{"compound": "Sr₂BH₄I₃", "space_group": "No. 6", "system": "wavelength: 1064", "method": "crystal optics for second-harmonic generation (r2SCAN's bands, shifted to HSE06's gap)", "Δn(1064 nm)": 0.042, "shortest phase-matched second-harmonic wavelength [nm]": 498}